{"formula": "CoSi2 (cobalt disilicide)", "sg": "Fm-3m, cubic", "case": "cleavage along a (111) plane doped with Al at Si sites, CaF2-type structure, Al areal density 2.05 nm⁻² or 1 per 4 in-plane primitive cells, neutral supercell, cut between layers spaced 1.53 Å, Si outermost on both faces", "xc": "PBEsol on rescaled r2SCAN geometries", "remark": "not checked against measurements", "change in relaxed work of separation per Al atom (bulk-to-surface segregation energy, negative if embrittling) [eV]": 0.09, "relative shift of the relaxed separation work from the pure-crystal value [%]": 0.9, "ideal work of separation to form two relaxed surfaces [J m-2]": 3.45}
{"formula": "TiN", "sg": "Fm-3m", "case": "cleavage through a sheet of Al on Ti sites in the (100) plane, 2.79 Al per nm² or 1 per 4 primitive cells of the plane, neutral cell, cut between atomic planes 2.12 Å apart, with Ti and N outermost on both sides", "xc": "r2SCAN meta-GGA", "remark": "not checked against measurements", "change in relaxed work of separation per Al atom (bulk-to-surface segregation energy, negative if embrittling) [eV]": 0.19, "relative shift of the relaxed separation work from the pure-crystal value [%]": 2.8, "ideal work of separation to form two relaxed surfaces [J m-2]": 3.04}